First-principles data

non-crystalline InGaZnO4, O atom (neighbours Ga at 1.80 Å (which has 4 O), Zn at 1.90 Å (4 O), Zn at 1.95 Å (4 O)), quenched structure 2, no defects, broadening of 1 eV, energy axis shifted so the ZnO peak matches experiment; LAK with a full core hole on r2SCAN geometries (remark: not checked against measurements; a learned potential made the glass); peak cross-section of the O K-edge absorption (the only peak) 1.14 Mb
otherwise clean Si(001)-2×1, with one Sn atom in the nearest like top site that isn't bonded to the site, reaction Cl* + H* → HCl(g) (recombinative desorption) at neighbouring atoms of two dimers in one row (Si-Cl and Si-H), 2.36 nm² cell; HSE06-D3(BJ)//r2SCAN+rVV10 (remark: not checked against measurements; a state with two lone dangling bonds may have a lower, spin-polarized form); reaction energy (to the separated products) 2.64 eV; reaction energy (to the adsorbed products, before desorption) 2.21 eV; desorption energy of the gaseous product 0.44 eV
AuAl2 [Fm-3m], Au on Al's site; r2SCAN + dilute-defect thermodynamics with r2SCAN vibrations (remark: not checked against measurements); log10 of the equilibrium concentration per lattice site at 400 °C (stoichiometric crystal) -10.1; log10 of the equilibrium concentration per lattice site at 400 °C (0.2 at.% excess Al) -17.5; log10 of the equilibrium concentration per lattice site at 400 °C (0.2 at.% excess Au) -2.7
surface-bound SiCl2N(CH3)2 on IrSi (011) in the b < a < c axis setting, Si-terminated; optB88-vdW//rev-vdW-DF2 (remark: the same calculation in rev-vdW-DF2 missed its lab check); formation energy (against CH4(g), NH3(g), SiH4(g), HCl(g) and H2(g)) -2.76 eV
Lu-doped wurtzite AlN with Lu on 8.33% of cation sites, film orientation (0001), -1% biaxial strain, Al44Lu4N48 simulation cell, one quasi-random structure; LDA (remark: not checked against measurements); longitudinal sound speed along c at open circuit 9.39 km/s
dimerized Si(100) (2×1) carrying 3.4 Cl atoms/nm² on former H sites of an adlayer of one H per dimer atom, recoil ejection of Cl from the surface, Cl recoil perpendicular to and away from the surface, outermost site, 1 Cl–Si surface bond, cell area 1.18 nm², 0 K; r2SCAN molecular dynamics (remark: this method missed its lab check on differences between elements' cohesive energies); threshold recoil energy 4.97 eV; ratio of the threshold recoil energy to the frozen-atom removal energy 1.21
amorphous SiO2 with 4.1 OH per 100 Å² of surface, reaction [C2H3O2]* + TiCl4 → Cl* + [C2H3O2]TiCl3 at a full inhibitor layer of acetic acid (bound by AcOH + OH* → C2H3O2* + H2O; 3.4 per nm²), cell footprint 1.45 nm²; r2SCAN+rVV10 (remark: an unconfirmed saddle; one patch of a glass that a learned potential made; the slab has a lower form); reacting Ti-O distance at the transition state 2.55 Å; reacting Cl-Si distance at the transition state 2.61 Å; reacting Ti-Cl distance at the transition state 2.36 Å; reacting O-Si distance at the transition state 2.01 Å
one K atom on free-standing monolayer h-BN with a six-atom hole (one ring), at the energy maximum along the penetration reaction coordinate; r2SCAN+rVV10 (remark: the saddle is unconfirmed); distance from the sheet's mid-plane 0.00 Å; Bader charge of K 0.83 e; Hirshfeld moment of K 0.10 μB; net spin moment 1 μB; shortest K-N distance 2.80 Å; shortest K-B distance 2.88 Å
gaseous GaF3(AsH3); PBE0-D3(BJ); Ga-F distance (centre to ligand) 1.744 Å; Ga-As distance (centre to ligand) 2.570 Å; intrinsic atomic orbital charge on the central Ga 1.36 e; Bader charge on the central Ga 1.98 e
4H-carborundum [P63mc, hexagonal], Fe incorporated on the Si sublattice (Fe_{Si}), 4H structure, h site of the Si sublattice, 1e20 uncharged defects per cm³, mean over all directions; r2SCAN + T-matrix and Boltzmann transport (remark: this method missed its lab check); reduction of the lattice thermal conductivity at 300 K 42 %; added thermal resistivity at 300 K 1.7 m K/kW
free-standing (011) slab of polar orthorhombic (Pca21) ZrO2 with 8 cation layers, polar axis: c, cell area: 38 Å², adsorbed H2O: 2 per face, H⁺ moved from positive to negative face: 1; PBEsol on r2SCAN+rVV10 geometries (remark: not checked against measurements; sensitive to the arrangement of H); vacuum level at the polarization's positive face minus that at its negative face 1.02 eV
tetragonal Ga6PdLa [P4/mmm, tetragonal], crystal structure from r2SCAN; HSE06 + Boltzmann transport with a constant mean free path (remark: not checked against measurements); transverse orbital magnetoresistance Δρ/ρ (averaged over three axes, with field times mean free path at 100 T nm) 4.2 %; transverse orbital magnetoresistance Δρ/ρ (averaged over three axes, with field times mean free path at 1000 T nm) 87 %; longitudinal orbital magnetoresistance Δρ/ρ (averaged over three axes, with field times mean free path at 100 T nm) 2.0 %; longitudinal orbital magnetoresistance Δρ/ρ (averaged over three axes, with field times mean free path at 1000 T nm) 24 %